According to GGA-PBEsol, a slab model of the (110) surface of W3GeSi5 (about 9 Å thick, with Pt for the outermost Ge) has a workfunction of 4.7 eV.

According to GGA-PBEsol, the Ca3Mg4La(110) surface [P4/mmm] (11.1 Å film) has a workfunction of 3.1 eV.

According to GGA-PBEsol, the Ti2CSb(11-20) surface [R-3m] (6.4 Å film) has a workfunction of 3.9 eV.

At the mBEEF level, the Ru3Pt2Ag(010) surface [Cm] (6.8 Å film) shows a workfunction of 4.7 eV.

According to r²SCAN, the PdNiTe(010) surface [Pnma] (7.5 Å film) has a workfunction of 4.8 eV.

According to LDA, the Rh5Sn(010) surface [Cmmm] (17.4 Å film) has a workfunction of 5.1 eV.

According to HSE06+D3(BJ), a sheet of HfZrTaS6 [Cm] (2 layers) (remark: doubtful) has a workfunction of 5.3 eV.

According to r²SCAN, a slab model of the (110) surface of Mg8La (about 14 Å thick ({100} on the underlying cubic axes)) has a workfunction of 3.4 eV.

At the HSE level, the TiNi4P2(001) surface [P42/mnm] (7.0 Å film) shows a workfunction of 4.8 eV.

At the HISS level, a slab model of the (100) surface of Mn3Ga2Al2 (about 8 Å thick (on the ordered crystal's own axes)) (remark: doubtful) shows a workfunction of 4.6 eV.

At the EV93 level, a slab model of the (110) surface of CaMgY2 (about 8 Å thick (on the ordered crystal's own axes)) shows a workfunction of 2.8 eV.

According to vdW-DF2, a slab model of the (100) surface of Ba3Al2Sn2 (about 11 Å thick, with In for the outermost Al) has a workfunction of 3.7 eV.